H6 Mg2 Sr1 in P-31m by DFT-HSE06 => lowest zone-centre optic mode frequency (negative when imaginary) 116.1 cm^-1